Simulation summary

- near-interface oxygen vacancy in the HfO2/Ga-terminated GaAs(001) stack, 0.4 Å into the amorphous HfO2 from interface 2, the lower cation-terminated (001) face of GaAs against HfO2, at a site bonded to 2 Ga + 1 Hf: HSE06 hybrid DFT (remark: one site in one model; one charge is only metastable; this method missed its lab check) transition level above valence band of GaAs (+1/0) -0.22 eV, transition level below conduction band of GaAs (+1/0) 1.47 eV, transition level above valence band of amorphous HfO2 (+1/0) 1.97 eV, transition level below conduction band of amorphous HfO2 (+1/0) 3.58 eV, transition level above valence band of GaAs (0/-1) 1.78 eV, transition level below conduction band of GaAs (0/-1) -0.53 eV
- arsenic dangling bond with two Ga neighbours and one Al neighbour plus an added F atom, near an Al2O3/GaAs(001) (As-terminated) interface, 1.0 Å from interface 2 on the GaAs side, bottom As-terminated GaAs(001) surface in contact with Al2O3: TASK (remark: one site in one model; a lower structure may be missing; the passivant doesn't stay bonded at the defect; includes a wider rearrangement of the stack; the defect moves or rebonds away from this site; the same calculation in HSE06 missed its lab check) transition level above valence band of GaAs (-1/-2) 0.77 eV